Task: estimate the transition-state theory on r2SCAN+rVV10 result for the reaction HfCl4 → HfCl4* (between the inhibitors) at a full inhibitor layer of pinacolborane (bound by HBpin + H* → BC6H12O2* + H2; 3.3 per nm²), less one molecule per cell, on amorphous HfO₂ with 6.7 OH/nm² (surface cell area 1.19 nm², p = 10 Pa) (remark: not checked against measurements; from a constrained structure, not a true saddle; one patch of a glass that a learned potential made; the top may be a constrained point on the way into the layer; with estimated vibrations).
Answer: base-10 logarithm of the Arrhenius A factor for reaction from the adsorbed precursor state in s⁻¹ at 250 °C 12.5 and log10[k(250 °C)/s⁻¹] for the adsorbed precursor state reacting 12.7

Q: What does transition-state theory on r2SCAN+rVV10 give for the reaction HfCp2Cl2 → Hf(C5H5)2Cl* + Cl* (HfCp2Cl2 = dichlorobis(cyclopentadienyl)hafnium) at a full inhibitor layer of butanethiol (bound by BuSH → C4H9S* + ½ H2; 6.1 per nm²) on W (110), bare (surface cell area 1.48 nm², p = 10 Pa) (remark: not checked against measurements; a structure isn't fully relaxed; a surface atom is drawn up, over an unknown barrier; from a constrained structure, not a true saddle; its electronic state is in doubt; with estimated vibrations)?
A: The base-10 logarithm of the Arrhenius A factor for reaction from the adsorbed precursor state in s⁻¹ at 250 °C is 12.0 and the log10[k(250 °C)/s⁻¹] for the adsorbed precursor state reacting is -59.7.

Q: What does transition-state theory on r2SCAN+rVV10 give for the reaction Ru(chd)(CO)3 → Ru(CO)3* + chd* (Ru(chd)(CO)3 = tricarbonyl(1,3-cyclohexadiene)ruthenium) at a full inhibitor layer of pyridine (bound by pyridine → C5H4N* + ½ H2; 4.7 per nm²) on Cu (111), bare (surface cell area 1.48 nm², p = 10 Pa) (remark: not checked against measurements; a surface atom is drawn up, over an unknown barrier; from a constrained structure, not a true saddle; with estimated vibrations)?
A: The base-10 logarithm of the Arrhenius A factor for reaction from the adsorbed precursor state in s⁻¹ at 250 °C is 14.1 and the log10[k(250 °C)/s⁻¹] for the adsorbed precursor state reacting is -20.9.

Q: What does transition-state theory on r2SCAN+rVV10 give for the reaction [C2H5S]* + Ru(EtCp)2 → EtCp* + [C2H5S]Ru(EtCp) (Ru(EtCp)2 = bis(ethylcyclopentadienyl)ruthenium) at a full inhibitor layer of diethyl disulfide (bound by Et2S2 → 2 C2H5S*; 2.8 per nm²), less one molecule per cell, on clean TiN(100) surface (surface cell area 1.78 nm², p = 10 Pa) (remark: not checked against measurements; from a constrained structure, not a true saddle; the constraint may raise the top; with estimated vibrations)?
A: The base-10 logarithm of the Arrhenius A factor for reaction from the adsorbed precursor state in s⁻¹ at 250 °C is 13.5 and the log10[k(250 °C)/s⁻¹] for the adsorbed precursor state reacting is -11.0.

Q: What does transition-state theory on r2SCAN+rVV10 give for the reaction O-[C3H9Si]* + SiH2I2 → O-SiH2I* + [C3H9Si]I at a full inhibitor layer of (dimethylamino)trimethylsilane (bound by SiMe3(NMe2) + H* → SiC3H9* + C2H7N; 2.8 per nm²) on amorphous SiO₂ with 4.1 OH/nm² (surface cell area 1.45 nm², p = 10 Pa) (remark: not checked against measurements; one patch of a glass that a learned potential made; the slab has a lower form; with estimated vibrations)?
A: The base-10 logarithm of the Arrhenius A factor for reaction from the adsorbed precursor state in s⁻¹ at 400 °C is 12.0 and the log10[k(400 °C)/s⁻¹] for the adsorbed precursor state reacting is -5.1.

Task: estimate the transition-state theory on r2SCAN+rVV10 result for the reaction [C6H4FN]H* + Ru(EtCp)2 → [C6H4FN]Ru(EtCp)* + EtCpH (Ru(EtCp)2 = bis(ethylcyclopentadienyl)ruthenium) at a full inhibitor layer of FC6H4NH2 (bound by FC6H4NH2 → C6H5NF* + ½ H2; 2.5 per nm²) on Ru (0001), bare (surface cell area 1.57 nm², p = 10 Pa) (remark: not checked against measurements; with estimated vibrations).
Answer: base-10 logarithm of the Arrhenius A factor for reaction from the adsorbed precursor state in s⁻¹ at 250 °C 12.8 and log10[k(250 °C)/s⁻¹] for the adsorbed precursor state reacting -11.7